Compound, Symmetry, System, Method, Remark, Result
tetragonal intermetallic MnAu4Ag, P4/mmm, "(101)-oriented surface, slab thickness = 6.3 Å", vdW-DF-C09, not the ground state, magnetization M 0.7 μB per atom
titanium iron arsenide Ti4Fe2As3, -, "slab model of the (010) surface, t_film ≈ 11 Å, surface ∥ parent {10-10}_hex, Hf replacing the outermost Ti", DFT-PBEsol, -, density of states N(E) averaged over approximately EF ± 0.2 eV 0.862 states/eV per atom; spin polarisation near the Fermi level -23.37 %; largest atomic spin magnetic moment 2.110 μB
WN2, P6422, "(11-20) surface, 9.7 Å film", DFT-HSE06, doubtful: it includes the strain energy of another functional's geometry, surface formation energy 2.7 J/m2
monoclinic Ca2AlGeAs, P21/m, "(010)-oriented surface, slab thickness = 8.5 Å", DFT-PBEsol, -, calculated minimum direct energy gap 0.399 eV
hexagonal intermetallic Zr2Co3Al, P63/mmc, "(10-10)-oriented surface, slab thickness = 13.1 Å", HSE03, -, density of states N(E) averaged over approximately EF ± 0.2 eV 0.688 states/eV per atom
CaNiGe, P4/nmm, "(100) surface, 10.3 Å film", HISS, -, density of states N(E) averaged over approximately EF ± 0.2 eV 0.500 states/eV per atom
rhombohedral rubidium potassium lead iodide RbKPb2I6, R3, "neutral K_i, 30-atom supercell", DFT-r2SCAN, -, largest displacement of a host atom 0.713 angstrom
hexagonal Ti4SnPN2, P-6m2, "(11-20)-oriented surface, slab thickness = 6.2 Å", DFT-r2SCAN, -, avg. NN distance rNN 2.167 angstrom; slab thickness between the outermost nuclei 5.311 angstrom; minimum interatomic distance 1.948 angstrom
trigonal Ga2Al2P3Sb, P3m1, "neutral V_Sb, 32-atom supercell", DFT (LDA), doubtful, cell spin magnetic moment 0.000 μB; largest atomic spin magnetic moment 0.000 μB
ThSi2-type YSi2, I41/amd, "(110) surface, 5.5 Å film", DFT-PBEsol, -, density of states N(E) averaged over approximately EF ± 0.2 eV 0.450 states/eV per atom
monoclinic magnesium hafnium titanium oxide Mg2HfTi3O10, Cm, "neutral V_Ti (site 3 of 3), 48-atom supercell", HISS, -, calculated max. energy gap near EF 3.143 eV; calculated energy gap between occupied and unoccupied states 3.143 eV; cell spin magnetic moment 0.000 μB; largest atomic spin magnetic moment 0.817 μB
tetrataenite (NiFe), -, "Au_Ni, 1/16 substitution", SOGGA, -, density of states N(E) averaged over approximately EF ± 0.4 eV 0.792 states/eV per atom; spin polarisation near the Fermi level -43.36 %; cell spin magnetic moment 52.1 μB; largest atomic spin magnetic moment 2.667 μB
SrFeGa4, Pmma, "Si substituting for Ga (4-fold site), 1 in 16", r2SCAN+rVV10, doubtful: a label or description may not fit the structure that was computed, cell spin magnetic moment 5.731 μB
WMo3S4Se4, P-6m2, "neutral Se-on-S antisite (site 2 of 2), 36-atom cell, from the pure elements", DFT (LDA), doubtful: it includes the strain energy of another functional's geometry, defect formation enthalpy ΔHf 0.7 eV
orthorhombic GaAlAsSb, Pmc21, "(010)-oriented surface, slab thickness = 14.4 Å", DFT-HSE06, -, avg. NN distance rNN 2.516 angstrom; slab thickness between the outermost nuclei 12.59 angstrom; minimum interatomic distance 2.479 angstrom
rhombohedral GeBi2Se4, R-3m, "2D sheet, thickness of 2 layers", DFT-HSE06, -, calculated band-gap energy 1.0 eV